r²SCAN predicts that ZrZnAl2 [P4/mmm] has a D(E) averaged from about 0.2 eV below to about 0.2 eV above EF of 0.234 states/eV per atom, a directionally averaged bare plasma frequency of 5.623 eV, an in-plane Drude plasma frequency of 5.518 eV, an intraband plasma energy for polarisation parallel to the c axis of 5.828 eV, a direction-averaged ρλ of 15.20 10⁻¹⁶ Ω m² and an ab-plane ρ × λ of 15.68 10⁻¹⁶ Ω m². GGA-PBEsol gives Ca2Ni3 [P-3m1] a D(E) averaged from about 0.2 eV below to about 0.2 eV above EF of 0.852 states/eV per atom, a Voigt–Reuss–Hill shear modulus of 23.22 GPa, a Young's modulus (Voigt–Reuss–Hill average) of 59.11 GPa, an elastic stiffness constant C11 of 137.9 GPa, an elastic stiffness constant C12 of 45.05 GPa and an elastic stiffness constant C13 of 9.34 GPa. LDA (VWN) gives CoPdSi [No. 216] a D(E) averaged from about 0.2 eV below to about 0.2 eV above EF of 0.636 states/eV per atom and a mean carrier speed at the Fermi energy of 4.323 10⁵ m/s. r²SCAN gives Ni2AuGa [P4/mmm] (+2.4% biaxial strain in the (001) plane, other dimensions held) a D(E) averaged from about 0.2 eV below to about 0.2 eV above EF of 0.463 states/eV per atom, a mean carrier speed at the Fermi energy of 2.237 10⁵ m/s, an elastic strain energy of 16.72 meV/atom and an average in-plane stress (tensile positive) of 8.164 GPa. LDA gives Zr3S5Te [P3m1] (-1.5% uniaxial strain along [11-20]) a D(E) averaged from about 0.2 eV below to about 0.2 eV above EF of 0.205 states/eV per atom, an elastic strain energy of 1.815 meV/atom and a uniaxial normal stress (compression negative) of -1.884 GPa. HSEsol+SOC gives Ta2Sn [No. 194] (on the lattice of Ta2Al) a D(E) averaged from about 0.2 eV below to about 0.2 eV above EF of 0.528 states/eV per atom. SCAN predicts that NaMgAgF6 [No. 149] (on the lattice of NaMgCuF6) (remark: doubtful: a missing or small moment may come from starting with too little spin, or none) has a D(E) averaged from about 0.2 eV below to about 0.2 eV above EF of 1.104 states/eV per atom. MS1 gives TaMoAu2 [No. 47] (on the lattice of TaMoIr2) a D(E) averaged from about 0.2 eV below to about 0.2 eV above EF of 0.857 states/eV per atom and a mean carrier speed at the Fermi energy of 3.792 10⁵ m/s. GGA-PBEsol gives Hg2Ge2Sb3As [No. 5] a D(E) averaged from about 0.2 eV below to about 0.2 eV above EF of 0.074 states/eV per atom. LDA gives LaAg2Al2 [No. 139] (on the lattice of LaAg2Sn2) a D(E) averaged from about 0.2 eV below to about 0.2 eV above EF of 0.828 states/eV per atom. LDA predicts that Ti2Ru4AgAl3 [No. 99] has a D(E) averaged from about 0.2 eV below to about 0.2 eV above EF of 0.445 states/eV per atom. rev-vdW-DF2 predicts that MgRh3B [No. 38] has a D(E) averaged from about 0.2 eV below to about 0.2 eV above EF of 0.720 states/eV per atom.